Calculated properties

rhombohedral CoPd2PtS6 [R-3], on the lattice of CoPd2PtSe6; PBEsol; DOS within ~0.2 eV of EF: 0.617 states/eV per atom
orthorhombic Ca2Cu2Zn [Immm]; HSE06; atomic volume: 22 Å3/atom